| formula | space group | functional | remark | result |
|---|---|---|---|---|
| orthorhombic In$_3$PAs$_2$ | Cmc2$_1$ | PET-OMat-S (machine-learned potential) | - | shear modulus (Hill average) 27.05 GPa; Young's modulus (Hill average) 68.91 GPa; Poisson's ratio (Hill average) 0.274; Vickers hardness (empirical estimate) 4.085 GPa; longitudinal speed of sound in a polycrystal 4.129 km/s; transverse speed of sound in a polycrystal 2.305 km/s |
| tetragonal MoWZrTa | P4mm | PET-OMat-S (machine-learned potential) | - | shear modulus (Hill average) 37.98 GPa; Young's modulus (Hill average) 106.5 GPa; elastic constant C11 264.3 GPa; elastic constant C12 146.0 GPa; elastic constant C13 138.0 GPa; elastic constant C33 250.0 GPa |
| trigonal In$_6$NP$_2$As$_3$ | P3m1 | GFN1-xTB (tight binding) | - | shear modulus (Hill average) 16.29 GPa; Young's modulus (Hill average) 44.69 GPa; elastic constant C11 83.64 GPa; elastic constant C12 45.79 GPa; elastic constant C13 41.84 GPa; elastic constant C33 95.57 GPa |
| orthorhombic Cu$_2$SrBaSb$_2$ | Imm2 | SevenNet-l3i5 (machine-learned potential) | - | shear modulus (Hill average) 20.78 GPa; Young's modulus (Hill average) 54.09 GPa; highest zone-centre vibration of the computed cell 155.8 cm⁻¹; energy of mixing from BaCuSb and SrCuSb in the P63/mmc structure 3.408 meV/atom; Poisson's ratio (Hill average) 0.301; longitudinal speed of sound in a polycrystal 3.526 km/s |
| SrAu2 | Fd-3m | PET-MAD-S 1.6 (machine-learned potential) | - | shear modulus (Hill average) 13.53 GPa; Young's modulus (Hill average) 38.06 GPa; elastic constant C11 82.99 GPa; elastic constant C12 60.75 GPa; elastic constant C44 15.42 GPa; Poisson's ratio (Hill average) 0.407 |
| tetragonal Al$_2$VTi | I4/mmm | PET-MAD-S 1.6 (machine-learned potential) | - | shear modulus (Hill average) 58.20 GPa; Young's modulus (Hill average) 150.5 GPa; elastic constant C11 146.6 GPa; elastic constant C12 125.9 GPa; elastic constant C13 81.22 GPa; elastic constant C33 224.9 GPa |
| Be2Br3I | Cm | PET-MAD-S 1.6+D3(BJ) (machine-learned potential) | - | shear modulus (Hill average) 6.47 GPa; Young's modulus (Hill average) 16.09 GPa; Poisson's ratio (Hill average) 0.243 |
| K4SnPbSe2Te2 | Pm | PET-OMat-S+D3(BJ) (machine-learned potential) | - | shear modulus (Hill average) 4.98 GPa; Young's modulus (Hill average) 13.43 GPa; highest zone-centre vibration of the computed cell 214.6 cm⁻¹; energy of mixing from K2PbSeTe and K2SnSeTe in the P21/m structure 0.263 meV/atom; Poisson's ratio (Hill average) 0.348; longitudinal speed of sound in a polycrystal 2.371 km/s |
| monoclinic In$_2$TlNaCl$_4$ | P2/m | PBEsol | - | shear modulus (Hill average) 7.38 GPa; Young's modulus (Hill average) 20.01 GPa; Poisson's ratio (Hill average) 0.355; longitudinal speed of sound in a polycrystal 2.770 km/s; transverse speed of sound in a polycrystal 1.315 km/s |
| trigonal SnZrHf$_2$Se$_8$ | P3m1 | rVV10 | - | shear modulus (Hill average) 20.99 GPa; Young's modulus (Hill average) 52.54 GPa; elastic constant C11 106.8 GPa; elastic constant C12 24.78 GPa; elastic constant C13 12.50 GPa |
| WRhAl | P3112 | SevenNet-l3i5 (machine-learned potential) | - | shear modulus (Hill average) 50.78 GPa; Young's modulus (Hill average) 141.6 GPa; elastic constant C11 291.3 GPa; elastic constant C12 184.9 GPa; elastic constant C13 167.3 GPa; elastic constant C33 395.9 GPa |
| tetragonal In$_2$CuAsTe$_2$ | I$\bar{4}$m2 | PET-OMAD-S (machine-learned potential) | - | shear modulus (Hill average) 20.16 GPa; Young's modulus (Hill average) 53.32 GPa; elastic constant C11 81.83 GPa; elastic constant C12 26.34 GPa; elastic constant C13 42.06 GPa; elastic constant C33 66.42 GPa |
| rhombohedral Cd$_3$BeS$_2$Te$_2$ | R3m | PBEsol | - | shear modulus (Hill average) 18.05 GPa; Young's modulus (Hill average) 48.66 GPa; elastic constant C11 79.25 GPa; elastic constant C12 37.69 GPa; elastic constant C13 36.80 GPa; elastic constant C33 101.5 GPa |
| rhombohedral Hg$_3$ZnS$_2$Te$_2$ | R3m | PBEsol | - | shear modulus (Hill average) 16.44 GPa; Young's modulus (Hill average) 44.54 GPa; elastic constant C11 77.31 GPa; elastic constant C12 39.28 GPa; elastic constant C13 35.01 GPa; elastic constant C33 86.15 GPa |
| triclinic CdZn$_4$S$_3$Te$_2$ | P1 | Stillinger-Weber (force field) | - | shear modulus (Hill average) 32.74 GPa; Young's modulus (Hill average) 86.06 GPa; highest zone-centre vibration of the computed cell 435.2 cm⁻¹; energy of mixing from Zn5S3Te2 and Cd5S3Te2 in the C2 structure 9.889 meV/atom; Poisson's ratio (Hill average) 0.315; longitudinal speed of sound in a polycrystal 4.927 km/s |
| rhombohedral SnZrFeLiO$_6$ | R3 | MACE-MPA-0 (machine-learned potential) | not the ground state | shear modulus (Hill average) 59.32 GPa; Young's modulus (Hill average) 154.2 GPa; elastic constant C11 223.4 GPa; elastic constant C12 103.4 GPa; elastic constant C13 73.39 GPa; elastic constant C33 210.0 GPa |
| tetragonal CuAg$_2$Mo$_2$ | I4mm | PET-OMat-S (machine-learned potential) | - | shear modulus (Hill average) 48.04 GPa; Young's modulus (Hill average) 130.7 GPa; elastic constant C11 289.7 GPa; elastic constant C12 96.80 GPa; elastic constant C13 115.1 GPa; elastic constant C33 192.5 GPa |
| hexagonal Ga$_3$Rh$_2$IrSc$_3$ | P$\bar{6}$2m | PET-OMAD-S (machine-learned potential) | - | shear modulus (Hill average) 37.73 GPa; Young's modulus (Hill average) 102.8 GPa; elastic constant C11 202.6 GPa; elastic constant C12 122.0 GPa; elastic constant C13 111.8 GPa; elastic constant C33 115.3 GPa |
| orthorhombic AgZnAsO$_4$ | Cmcm | PBEsol | - | shear modulus (Hill average) 25.24 GPa; Young's modulus (Hill average) 70.30 GPa; Poisson's ratio (Hill average) 0.393; longitudinal speed of sound in a polycrystal 4.808 km/s; transverse speed of sound in a polycrystal 2.022 km/s |
| NbCuCo4 | F-43m | PET-OMat-S (machine-learned potential) | - | shear modulus (Hill average) 73.92 GPa; Young's modulus (Hill average) 195.6 GPa; elastic constant C11 268.2 GPa; elastic constant C12 142.1 GPa; elastic constant C44 82.19 GPa; Poisson's ratio (Hill average) 0.323 |
| monoclinic Sn$_2$Cu$_2$Ca | C2/m | MACE-MPA-0 (machine-learned potential) | - | shear modulus (Hill average) 23.39 GPa; Young's modulus (Hill average) 61.88 GPa; Poisson's ratio (Hill average) 0.323; longitudinal speed of sound in a polycrystal 3.809 km/s; transverse speed of sound in a polycrystal 1.948 km/s; elastic Debye temperature 232.6 K |
| monoclinic In$_5$Sb$_3$As$_2$ | C2 | PBEsol | - | shear modulus (Hill average) 22.41 GPa; Young's modulus (Hill average) 58.07 GPa; Poisson's ratio (Hill average) 0.296; Vickers hardness (empirical estimate) 3.384 GPa; longitudinal speed of sound in a polycrystal 3.691 km/s; transverse speed of sound in a polycrystal 1.988 km/s |
| orthorhombic AgCu$_3$K$_3$Cs | Pmm2 | PET-OMAD-S (machine-learned potential) | - | shear modulus (Hill average) 5.54 GPa; Young's modulus (Hill average) 14.49 GPa; highest zone-centre vibration of the computed cell 246.2 cm⁻¹; energy of mixing from Cs4Cu3Ag and K4Cu3Ag in the Pmm2 structure 6.785 meV/atom; Poisson's ratio (Hill average) 0.308; longitudinal speed of sound in a polycrystal 2.419 km/s |
| PtAl7 | Fm-3m | EAM (force field) | - | shear modulus (Hill average) 43.31 GPa; Young's modulus (Hill average) 113.8 GPa; elastic constant C11 147.1 GPa; elastic constant C12 79.82 GPa; elastic constant C44 51.27 GPa; Poisson's ratio (Hill average) 0.314 |